Simulation summary

crystal, space group, system, functional, remark, result
β-Si3N4, -, "N-on-Si antisite (N(Si)), charge -2, spin 1/2, about C1 symmetry, nucleus: Si with 4 N at 1.71 to 1.74 Å, 2.52 Å from the atom with the most spin", HSE, the isotropic part lacks core polarization, eigenvalue of A(²⁹Si) closest to zero -46.1 MHz; ²⁹Si principal hyperfine coupling constant (intermediate in magnitude) -46.9 MHz; ²⁹Si principal hyperfine coupling constant of largest magnitude -56.7 MHz
bare Ru(0001), -, "reaction RuCp2 → C10H9Ru* + H* (by C-H scission; RuCp2 = bis(cyclopentadienyl)ruthenium), 1.01 nm² cell", RPBE//r²SCAN+rVV10, r2SCAN+rVV10 missed its lab check on barriers; a higher saddle may lie on the way; crowded by its periodic images; the adsorbed molecule has a nearly broken bond, activation energy from the adsorbed state 0.63 eV
hexagonal GaN, -, "Ti in an interstitial position (Ti(i)), charge +2, spin 1, about C3v symmetry, nucleus: Ti with 6 N at 2.12 to 2.34 Å and 6 Ga at 2.34 to 2.65 Å, part of the defect and with the most spin", HSE, "transition-metal guests' couplings missed their lab check; much of the isotropic part may be the PAW potential's error; the orbital term is left out, and may be large", ⁴⁷Ti principal hyperfine coupling constant (smallest in magnitude) 27.0 MHz; ⁴⁷Ti principal hyperfine coupling constant (intermediate in magnitude) 27.0 MHz; largest-magnitude principal value of the ⁴⁷Ti hyperfine tensor 39.0 MHz; a_iso^core(⁴⁷Ti) 44.0 MHz
clean AlN(10-10), -, "recoil ejection of N from the surface, 0.93 nm² slab at 0 K, N launched along the outward normal from 0.84 Å below the top atom, 4 bonds to substrate Al", r²SCAN, -, mean length of its N-Al bonds to the surface (before the kick) 1.88 Å; Bader charge on the kicked N atom before the kick -2.40 e; mean Bader charge on the bonded Al neighbors before the kick 2.36 e
one S atom on free-standing monolayer h-BN with a divacancy, -, where it lands, r²SCAN+rVV10, bonds of the sheet break open, net spin magnetic moment μs 0.00 μ_B
gas-phase ion-pair formation e⁻ + Si(CH2SiMe3)Cl3 → SiCl3⁻ + CH2SiMe3⁺ (rearranged) + e⁻, -, -, PBE0-D3(BJ)//ωB97X-D3(BJ), not checked against measurements, thermochemical onset at 0 K 7.52 eV
amorphous In-Ga-Zn-O (In:Ga:Zn = 1:1:2), -, "O atom (bonded to 1 Ga and 2 Zn; to 1 In, 1 Ga and 2 Zn without the defect; 3.54 Å from the defect) at an O vacancy (charge +2; the missing O was bonded to 3 In and 1 Zn; nearest metals In at 2.1 Å, In at 2.2 Å, Zn at 2.4 Å, In at 2.8 Å and Zn at 3.5 Å)", r²SCAN, "not checked against measurements; a learned potential made the glass; includes a lasting rearrangement of the glass; without the cell's charged background, about 0.2 eV higher per unit of positive charge; with the core hole its sign may differ", initial-state O 1s core-level shift (CLS) from the mean O binding energy in the defect-free film -0.10 eV; initial-state O 1s core-level binding energy shift relative to the same atom in the defect-free structure -0.37 eV
a-SiO2/a-InGaZnO4 stack (model 2), -, "O vacancy (charge 0; 0.4 Å into the amorphous SiO2 from the interface; nearest its centre are Si at 1.3 Å, In at 1.9 Å and O at 2.1 Å) in a stack", PBEsol on HSE06 geometries, atoms' shifts narrowly missed their lab check; one small model of the interface; includes a wider rearrangement of the stack, initial-state Si 2p XPS shift produced by the defect at a single atomic site 1.3 Å from its center -0.33 eV; initial-state In 3d XPS shift produced by the defect at a single atomic site 1.9 Å from its center 0.05 eV; initial-state O 1s XPS shift produced by the defect at a single atomic site 2.1 Å from its center -0.45 eV; initial-state O 1s XPS shift produced by the defect at a single atomic site 2.3 Å from its center -0.01 eV; initial-state O 1s XPS shift produced by the defect at a single atomic site 2.8 Å from its center -0.35 eV; defect-induced O 1s XPS binding energy shift in the initial-state approximation for the one atom of the lower-valued of 2 types located 3.1 Å from the center of the defect -1.38 eV
bare C54-TiSi2(001), -, "In atom (in C2H6In; bonded to 2 C, and to 2 Si and 2 Ti of the surface) of reacted InMe3 (split into C2H6In (on Si and Ti) and CH3 (on Si)), coverage 0.64 per nm²", r²SCAN on r²SCAN+rVV10 geometries, "the thin slab distorts; the surface is metastable, as it has a lower form; other products may be lower", Bader effective charge of indium in the ground state 0.71 e; atoms-in-molecules (AIM) charge on In with the core vacancy present and its charge counted 0.74 e; Bader electrons gained by the adsorbate upon core-hole creation (overestimates the charge transfer) 0.92
amorphous In-Ga-Zn-O (In:Ga:Zn = 2:1:1), -, "O atom (bonded to 3 In and 1 Ga at 1.99 to 2.44 Å), no defects, quench #3", r²SCAN, such values missed their lab check; a learned potential made the glass, ¹⁷O quadrupolar coupling constant C_Q -2.54 MHz; EFG asymmetry parameter η 0.72
gas-phase fragmentation [W(CO)5(OH2)]⁻ (weakly associated fragments) → [W(CO)4(OH2)]⁻ + CO, -, -, ωB97M-V//ωB97X-D3(BJ), not checked against measurements, D(0 K) 1.83 eV
cubic Ir, Fm-3m, "random distribution of interstitial nitrogen, defect-to-lattice-site ratio 2.9:100", GGA-PBEsol, -, typical dNN(N–N) 5.32 angstrom; typical shortest N–Ir distance for each N atom 1.91 angstrom; typical dNN(Ir–Ir) 2.68 angstrom